Cl on the Ru site at the coincidence interface between RuAl(110) and O-terminated α-quartz SiO2(0001), 1 solute per 1.26 nm², 10:6 surface unit cell match, twist angle 0°, SiO2 strain 1.1% and -1%
functional: r2SCAN
remark: not checked against measurements; an idealized interface, with no sites tried inside the SiO2; the partner has distorted; the host has moments that may be an artifact; the interface was relaxed in a higher electronic state; the solute relaxes over 1 Å off that site
segregation energy from a substitutional site in bulk RuAl (negative if bound) (most stable site): -5.21 eV

Co substituting for Ru at the Σ7 (321)[-111] symmetric tilt grain boundary in CsCl-type RuAl, Ru-site substitution at the loosest site, GB area per solute 1.00 nm²
functional: r2SCAN
remark: not checked against measurements
segregation energy from a substitutional site in bulk RuAl (negative if bound): 0.33 eV